First-principles data

| crystal | case | theory | remark | result |
|---|---|---|---|---|
| pristine anatase TiO2(101) | surface Ti atom (bonded to 5 O, and to F of the adsorbate; 0.8 Å below the adsorbate-free surface's top heavy atom) beside intact adsorbed BF3, coverage 0.86 per nm² | r²SCAN ΔSCF on r²SCAN+rVV10 geometries | its lab check passed, but had no case like this; its calibration, in a metal, may not carry over; less sure for a transition metal in a compound | Ti 2p3/2 core-level binding energy (CLBE, from the surface's pre-adsorption vacuum level, aligned to one measured peak) 463.64 eV |
| amorphous HfO2 layer between (001)-oriented TiN electrodes | Ti atom (bonded to 5 N at 2.01 to 2.16 Å; 2.2 Å from the defect's centre; in the electrode's outer plane) at an O vacancy (2.2 Å into the amorphous HfO2 from the electrode's outer plane) in a stack | PBEsol ΔSCF on r²SCAN geometries | atoms' shifts narrowly missed their lab check; one small model of the interface; the stack has a lower, rebuilt form; includes a wider rearrangement of the stack; atoms move off their sites | Ti 2p3/2 XPS peak position in binding energy (EF = 0, calibrated to one measured peak) 455.44 eV; Ti 2p binding energy shift with respect to the average peak position within the electrode without the defect -0.17 eV; initial-state (IS) core-level shift ΔEIS of Ti 2p, with the mean binding energy inside the electrode of the defect-free system taken as zero -0.18 eV; total minus initial-state Ti 2p core-level shift, both measured from the mean line inside the electrode in the defect-free model 0.01 eV |